DFT results

HgP2 [#194], (11-20) face, 8.2 Å film by HSE06 (remark: doubtful: this k-mesh is coarse for a metal) → work function 4.52 eV